{"formula": "Na₂SiTeO₆", "sg": "R3", "case": "fluorine on the oxygen site (FO) (4-fold site), 1 out of 24", "xc": "r²SCAN0", "remark": "doubtful", "computed widest gap near the Fermi level [eV]": 2.861}